Calculated properties

1. InAl6P4As3 (space group R3m, No. 160), neutral P vacancy (site 1 of 4), vs. pure elements, 42 atoms/cell: PBEsol (remark: doubtful: it relaxed to a cell whose proportions differ from the given one's by over 8%) formation energy E_f 4.05 eV
2. barium cobalt oxide BaCoO3 (space group R-3m, No. 166), neutral Ba vacancy (19-fold site), vs. pure elements, 30 atoms/cell: r²SCAN formation energy E_f 8.35 eV
3. Zr5V2C2N5 (space group P1, No. 1), neutral N vacancy (site 2 of 5), vs. pure elements, 28 atoms/cell: r²SCAN (remark: doubtful: the cells may differ in a second way, such as a distortion that only some of them made, so their differences needn't come from the stated change) formation energy E_f 2.86 eV
4. ordered Hf0.5Ti0.5CoCuAl (space group P-4m2, No. 115), neutral Al on the Cu site, vs. pure elements, 32 atoms/cell: r2SCAN+SOC formation energy E_f -0.15 eV